Calculated properties

With HSE06, we obtain for a substitutional bismuth impurity at the germanium site in chalcopyrite cadmium germanium diarsenide (1 in 10) a substitution energy of 1.36 eV. Calculations on a substitutional boron impurity at the carbon site in Ti4ZnGeC2 (P-6m2) (1 in 8) with r²SCAN+SOC (remark: doubtful: it includes the strain energy of another functional's geometry) yield a substitution energy of 1.43 eV.